{"formula": "hexagonal WC (tungsten monocarbide)", "sg": "P-6m2", "case": "point defect Ir(W)", "xc": "RPBE on r2SCAN geometries", "remark": "not checked against measurements", "Ir impurity formation energy, referenced to bulk Ir and bulk W [eV]": 1.87}